First-principles data

At the PBEsol on HSE06 geometries level, a P-for-Si substitution complexed with a Si vacancy in zinc-blende Si0.5Ge0.5 (an ordered alloy, charge 0, spin 1/2, about C1 symmetry, nucleus: Ge with 1 P at 2.44 Å and 2 Si at 2.48 to 2.49 Å, 3.48 Å from the atom with the most spin) (remark: the ground state is unsure; rough, as it's sensitive to the k-mesh; the isotropic part lacks core polarization) shows an isotropic ⁷³Ge hyperfine coupling a of -32.7 MHz and an axial ⁷³Ge hyperfine coupling b (A∥ = a + 2b) of -0.63 MHz.